α-cristobalite SiO2(101) surface with 4.9 single silanols/nm², etch step (*O)2ZrF2 + HCl(g) → (*O)ZrClF2···*OH (HCl adding across the Zr-O back bond; once the site has reacted with 1 HF; Zr in place of the reacting Si atom; the site also has a dative bond to *OH), 1.63 nm² cell; r2SCAN+rVV10; newly formed Zr–Cl bond distance in the product state 2.49 Å; newly formed O–H bond distance in the product state 0.99 Å
O interstitial in amorphous InGaZnO4 (cooling rate 270 K/ps), at a site where it rests at charge 0 as a peroxide ion, with O bonded to Zn at 2.00 Å, In at 2.07 Å, Ga at 2.30 Å, and O bonded to Ga at 1.95 Å, In at 2.31 Å, In at 2.56 Å, Fermi level at the conduction band minimum, against ½O2; DD-PBE0 (remark: a learned potential made the glass; not checked against measurements, and a related check on crystals missed; a single hole may be bound too weakly; one site in one model); defect formation energy, q = -1 -0.01 eV